Calculated properties

compound; space group; system; theory; lattice constant a [Å]; lattice constant c [Å]; mean distance from the doped site to its 4 nearest neighbours [Å]; change in volume per atom [%]
Al6P3As2Sb; P3m1; As-site Si (site 2 of 2), 12.5% Si; PBE; 4.004; 19.98; 2.399; -0.137